{"formula": "V2O3F3", "sg": "Cm", "xc": "r²SCAN+U+rVV10", "computed energy gap [eV]": 1.1}
{"formula": "Zr2NbPt", "sg": "Ama2", "xc": "DFT-r2SCAN", "remark": "metallic, and in good metals electrons carry most of the heat", "bulk/shear modulus ratio": 2.49, "longitudinal sound velocity [km s⁻¹]": 4.95, "vt [km s⁻¹]": 2.53, "Debye sound velocity vD [km s⁻¹]": 2.84, "Debye temperature θD [K]": 316, "minimum lattice thermal conductivity [W/(m·K)]": 0.78}
{"formula": "Co6OF11", "sg": "P1, no. 1", "xc": "r²SCAN+U", "electron density-of-states effective mass [m0]": 17, "effective density of states in the conduction band at 300 K [cm⁻³]": 1.8e+21, "splitting between the lowest CB and the next like-spin CB [eV]": 0.17, "opposite-spin CB edge relative to the overall CB minimum [eV]": 2.06, "effective mass (holes) [m0]": 30, "hole DOS effective mass [m0]": 14}
{"formula": "Y2Ni2Cu", "sg": "Immm, no. 71", "xc": "DFT-r2SCAN", "average net Bader charge per Y atom [e]": 1.51, "average net Bader charge per Ni atom [e]": -1.13, "average net Bader charge per Cu atom [e]": -0.76}
{"formula": "monoclinic lithium carbonate", "xc": "DFT-r2SCAN", "electric field gradient Vzz at Li [×10²¹ V/m²]": 0.075, "Li-site field-gradient asymmetry parameter": 0.90, "magnitude of the Li quadrupole coupling constant [MHz]": 0.073, "highest nuclear quadrupole resonance frequency of lithium [MHz]": 0.041, "electric field gradient Vzz at C [×10²¹ V/m²]": 3.16, "C-site field-gradient asymmetry parameter": 0.13}
{"formula": "ZrSi2", "sg": "Fddd", "xc": "DFT-r2SCAN", "remark": "metallic, and in good metals electrons carry most of the heat", "bulk/shear modulus ratio": 1.31, "longitudinal sound velocity [km s⁻¹]": 7.39, "vt [km s⁻¹]": 4.54, "Debye sound velocity vD [km s⁻¹]": 5.01, "Debye temperature θD [K]": 585, "minimum lattice thermal conductivity [W/(m·K)]": 1.4, "measured": "ZrSi2 (Cmcm): Debye temperature 678 K"}
{"formula": "Ni9In2Sb", "sg": "P4/mmm", "case": "121Sb Mössbauer spectrum", "xc": "DFT-r2SCAN", "Sb isomer shift δ (vs. InSb) [mm/s]": 2.82, "Sb Mössbauer quadrupole coupling constant e²qQ [mm/s]": -0.58, "electric field gradient Vzz at Sb [×10²¹ V/m²]": 1.32, "Sb-site field-gradient asymmetry parameter": 0.00}
{"formula": "V3O4F2", "sg": "Pmn21, no. 31", "xc": "r²SCAN+U shifted to the HSE06 gap", "refractive index n (λ → ∞)": 2.74, "high-frequency dielectric constant ε∞": 7.53, "refractive index n (λ = 589 nm)": 2.83, "long-wavelength birefringence": 0.298, "refractive-index anisotropy at 589 nm": 0.845, "direct optical absorption onset E_onset at 1 μm⁻¹ [eV]": 1.69}